Formula; Case; Theory; Remark; Result
conversion of adsorbed CH3C(O)CHC(CH2)O and adsorbed oxygen into adsorbed CH2C(O)CHC(CH2)O and adsorbed OH on Ru(10-11); -; rev-vdW-DF2; not checked against measurements; reaction energy (each species adsorbed separately) 0.09 eV
underdense amorphous InGaZnO4 of density 5.53 g/cm³; "Ga atom (bonded to 4 O; 3.58 Å from the defect) at an O vacancy holding one H (charge -1; as H on metal; the missing O was bonded to 1 In, 1 Ga and 2 Zn; nearest metals Ga at 1.9 Å, Zn at 2.0 Å, In at 2.2 Å, Zn at 2.7 Å and Ga at 3.5 Å)"; r²SCAN; "such values missed their lab check; a learned potential made the glass; it may ionize in a larger cell; metals trap two of the electrons, and in HSE06 such forms are almost never as stable as charge +1"; "quadrupole coupling C_Q of ⁷¹Ga 16.1 MHz; field-gradient asymmetry η 0.37"
reaction Ti(C6H6)2* → Ti(C6H6)* + C6H6* on Si-terminated C54-TiSi2(111) precovered with 17.6 Si per nm²; 1.82 nm² of surface per periodic cell; harmonic transition-state theory on r2SCAN+rVV10//rev-vdW-DF2; "the same calculation in rev-vdW-DF2 missed its lab check on clean surfaces' barriers; the surface itself rearranges; the layer rearranges into a lower form than its reference; an adsorbed state may be short-lived; the layer is metastable; DFT didn't follow the whole path"; log10 of the backward rate constant in s⁻¹ (300 °C, per site at unit coverages) -3.8
amorphous InGaZnO_x (In/Ga/Zn molar ratio 1/1/4); "O atom (bonded to 1 Ga and 3 Zn; 2.87 Å from the defect) at an O vacancy holding one H (charge +1; as H on metal; the missing O was bonded to 2 Ga and 1 Zn; nearest metals Zn at 1.9 Å, Ga at 1.9 Å, Ga at 1.9 Å, Ga at 3.2 Å and Ga at 3.4 Å)"; HSE06 on r2SCAN geometries; "such values missed their lab check; a learned potential made the glass"; quadrupole coupling C_Q of ¹⁷O -3.15 MHz